Task: estimate the HSEsol+SOC result for a Cs2PdTe2(010) slab (Immm) (12.3 Å thick layer).
Answer: electron affinity 3.37 eV

Q: What does GGA-PBEsol give for the (010) surface of Ag2CdGeSeTe3 (Cm) (8.8 Å film)?
A: The electron affinity is 4.41 eV.

Q: What does HSE06 hybrid DFT give for a GaAlPAs(11-20) slab (P3m1) (7.8 Å thick layer)?
A: The electron affinity is 3.68 eV.

Q: What does r2SCAN+D3(BJ)-ATM give for the (010) facet of IrP2 (iridium diphosphide) (P2_1/c) (11.6 Å thick layer)?
A: The electron affinity is 5.09 eV.

Task: estimate the TM result for a MgAg2GeO4(100) slab (I-4) (12.5 Å thick layer).
Answer: electron affinity 5.48 eV

Task: estimate the GGA-PBEsol result for the (001) surface of Li2O (P42/mnm) (13.8 Å film).
Answer: electron affinity 1.80 eV

Q: What does GGA-PBEsol give for a Ga2GeSe(110) slab (I-42d) (10.1 Å thick layer)?
A: The electron affinity is 4.18 eV.

Task: estimate the HSE06 hybrid DFT result for the (11-20) surface of CdZn3S2Te2 (P3m1) (10.3 Å film).
Answer: electron affinity 3.52 eV

Task: estimate the HSE06 hybrid DFT result for a (100) thin film of YAl3O6 (thickness t ≈ 10 Å (ordered-cell indices), In substitution at the outermost Al sites) (remark: doubtful: the cells may differ in a second way, such as a distortion that only some of them made, so their differences needn't come from the stated change).
Answer: electron affinity 2.61 eV

Task: estimate the GGA-PBEsol result for a GaAl4As2Sb3(010) slab (Cm) (6.3 Å thick layer).
Answer: electron affinity 4.99 eV

Task: estimate the GGA-PBEsol result for a Rb3TaSe2Po2(110) slab (Fmm2) (17.0 Å thick layer).
Answer: electron affinity 3.23 eV

Q: What does SOGGA give for a nanosheet of Bi2In2Sb2Te9 (C2/m) (layer number N = 1)?
A: The electron affinity is 4.66 eV.